DFT results

Cd1 Hg5 Te6 [P3m1], under uniaxial strain of -0.8% in the [0001] direction by Stillinger-Weber (force field) -> average volume per atom 33.6 Å3/atom